Au self-diffusion along the Σ5 (001) twist grain boundary in fcc Au by RPBE (remark: the same calculation in r2SCAN missed its lab check; may depend on the cell's width) → energy barrier for migration of gold self-interstitials parallel to [310] 0.21 eV, energy barrier for migration of gold self-interstitials parallel to [-130] 0.21 eV